formula  system  theory  remark  harmonic wavenumber [cm-1]
GaN  interstitial beryllium atom next to an iron-for-gallium substitution (Be_i–Fe_Ga), charge +1, Cs symmetry, local vibrational mode: the 2nd highest of 7  RPBE at r2SCAN's lattice  may lie within the host's longitudinal optical band  779
hydroxylated w-ZnO(0001) with a bridging OH density of 5.6 nm⁻²  band of the bend of OH bonded to three Zn (mixed with the bend of OH bonded to Mo and Zn; Mo-O stretch of OH bonded to Mo and Zn; the lower in wavenumber of 2 such; one mode per cell) at the reacting site after the step O-H* + MoO2Cl2 → O-MoO2Cl* + HCl, supercell cross-section 1.1 nm²  r2SCAN+rVV10  such values missed their lab check in r2SCAN+rVV10; the slab has an unscreened polarization field; the product may have lower forms  502